Calculated properties

* Cu3CrS4(1 1 1) surface (P-43m): r2SCAN surface energy σ 0.48 J m-2